DFT results

1. V_P-F complex near the interface of Al₂O₃ on In-terminated InP(001), 2.0 Å inside InP from interface 1, the cation-terminated top InP (001) surface capped by Al₂O₃: HSE06 hybrid DFT (remark: one site in one model; one charge is only metastable; includes a wider rearrangement of the stack; its depth differs with its charge; this method missed its lab check) defect transition level (0/-1) above EV of InP 1.93 eV, defect transition level (0/-2) above EV of InP 1.85 eV